Simulation summary

* NiAs-type MoN (space group P63/mmc), +0.75% uniaxial strain along [0001]: DFT (LDA) N(E) within ~0.2 eV of E_F 0.468 states/eV per atom, average Fermi velocity 7.143 10⁵ m/s, tension-positive uniaxial stress 5.379 GPa
* Mo3Ag (space group P2/m): DFT (LDA) N(E) within ~0.2 eV of E_F 0.807 states/eV per atom, average Fermi velocity 3.949 10⁵ m/s
* Na1 S6 Sr2 Ta1 (space group #225): DFT-PBEsol N(E) within ~0.2 eV of E_F 0.780 states/eV per atom
* Mo1 Se4 Sn1 (space group #10), keeping the SnMoS4 lattice: rev-vdW-DF2 N(E) within ~0.2 eV of E_F 0.548 states/eV per atom